Simulation summary

Crystal & Symmetry & Method & Remark & Energy of mixing from Al3B5N8 and Sc3B5N8 in the Cm structure [meV/atom] \\
\hline
monoclinic Sc$_2$AlB$_5$N$_8$ & Cm & PET-OMat-S (machine-learned potential) & doubtful: the cell and its end members may not have kept one structure & 46.40 \\